DFT results

Crystal  Space group  Case  Functional  Remark  Result
OH-terminated α-cristobalite SiO2(101) with 4.9 single Si-OH groups per nm²  -  band of the skeletal bend at N bonded to two C and Hf (mixed with the torsion of CH3 bonded to N; Hf-N stretch of N bonded to two C and Hf; one mode per cell) at the reacting site after the step O-Hf(C5H5)(NMe2)2* → O-HfH(C5H5)(NMe2)* + MeN=CH2 (earlier: HfCp(NMe2)3 binds at O-H and loses NMe2 as HNMe2), cell covering 1.6 square nanometres  DFT-PBEsol  not checked against measurements; the product may have lower forms; rough, from few k-points  infrared intensity (per cell, summed over both in-plane directions) 1.6 km/mol
γ-TiAl(110) slab with one N-for-Al substitution in the top atomic layer of its Al-terminated surface  -  4-atom reference cell for Miller indices, N off its nominal site in the optimized geometry  rev-vdW-DF2  -  height of N above the clean surface's top atoms -0.99 Å; displacement of N from the lattice site 0.99 Å; distance from N to the nearest Al 1.97 Å; distance from N to the nearest Ti 2.13 Å; Bader charge of N -1.81 e; largest displacement of a host atom 0.39 Å
amorphous HfO2 surface with an OH density of 6.7 nm⁻²  -  reaction O-H* + Zr(NMe2)4 → O-Zr(NMe2)3* + HNMe2 (Zr(NMe2)4 = tetrakis(dimethylamido)zirconium), cell footprint 1.19 nm²  ωB97M-V//r2SCAN+rVV10  not checked against measurements; one patch of a glass that a learned potential made  reaction energy (from the separated reactants to the adsorbed products) -2.15 eV; reaction energy (from the separated reactants to the separated products) -0.93 eV; reaction energy (from the separated reactants to the separated products, with the surface annealed) -2.17 eV; desorption energy of the gaseous product 1.22 eV
bare Ru(0001)  -  reaction C4H7O* + H2O → butanal + OH* at a full inhibitor layer of butanal (bound by butanal → C4H7O* + ½ H2; 3.8 per nm²), 1.57 nm² cell, gas at 10 Pa  transition-state theory on optB88-vdW//r2SCAN+rVV10  r2SCAN+rVV10 missed its lab check on layers' densities and losses; includes a rearrangement of the surface; the loss may only thin the layer  log10 of the net rate per site in s⁻¹, ignoring competing reactions (150 °C) -1.5; log10 of the net rate per site in s⁻¹, ignoring competing reactions (250 °C) -1.1; log10 of the net rate per site in s⁻¹, ignoring competing reactions (350 °C) -0.9; log10 of the net rate per site in s⁻¹, ignoring competing reactions (450 °C) -0.7
dissociation of adsorbed Si2H6 to adsorbed SiH3SiH2 and H on Ir(111) with 3.1 preadsorbed acetylacetonate ligands per nm²  -  1.61 nm² cell, acac: acetylacetonate  optB88-vdW//rev-vdW-DF2  the same calculation in rev-vdW-DF2 missed its lab check on clean surfaces' barriers; the layer rearranges into a lower form than its reference; the layer rearranges into a higher form than its reference, and a lower one may exist; the layer has a lower arrangement that the search missed; the barrier may be too high, as the path starts above the reactants' lowest state; the search may have missed a lower arrangement of the layer; the saddle is mainly another motion than the bond's breaking  reverse activation barrier from the separately adsorbed products 1.79 eV
a-InGaZnO4 obtained at a quenching rate of 270 K ps⁻¹  -  24 Ga atoms, non-defective cell, melt-quench realization 6  DFT-r2SCAN  not checked against measurements; a learned potential made the glass  mean initial-state Ga 1s binding-energy shift (of the 18 bonded to 4 O, relative to the mean of all) 0.00 eV; mean initial-state Ga 1s binding-energy shift (of the 5 bonded to 5 O, relative to the mean of all) 0.02 eV
a free-standing (111) film of 5 cation layers cut from cubic P-43m ZrO2  -  at -3% biaxial strain, bare, held to its symmetry  r2SCAN+rVV10  not checked against measurements  energy of the equally strained crystal that it was cut from relative to the bulk monoclinic (P21/c) phase without strain 138.9 meV per cation
CH3N(CH)CH adsorbed on Ni(111)  -  -  RPBE//rev-vdW-DF2  the same calculation in rev-vdW-DF2 missed its lab check  formation energy (against CH4(g), NH3(g) and H2(g)) 4.99 eV
cubic C  Fd-3m  vanadium at a substitutional site, neutral charge state, 1 unpaired electron, defect concentration 1 × 10²⁰ cm⁻³, T = 300 K, RTA  r2SCAN + T-matrix and Boltzmann transport  this method missed its lab check; leaves out scattering by the defect's spin or reorientation; rough, as its electronic state depends on the k-points  phonon frequency (below which 50% of the heat is carried) 8.9 THz; phonon mean free path (below which 50% of the heat is carried) 180 nm
Mo2C  Pbcn  Co migration by the interstitial mechanism, axes a < c < b  PBEsol on r2SCAN geometries  not checked against measurements; a lower path may be missing  migration barrier (within the (010) plane) 1.11 eV; migration barrier (in all three dimensions) 1.36 eV; solution energy at the highest saddle (against bulk Co) 4.39 eV
cubic SnCuLi2  F-43m  r²SCAN geometry  DFT-HSE06  -  mean Fermi velocity 11.9 ×10⁵ m/s
cubic CdAu3  Pm-3m  r²SCAN geometry  r2SCAN + SOC  -  ballistic conductance per area (across the (001) plane) 0.809 ×10¹⁵ S/m²; ballistic conductance per area (across the (110) plane) 0.851 ×10¹⁵ S/m²; ballistic conductance per area (across the (111) plane) 0.827 ×10¹⁵ S/m²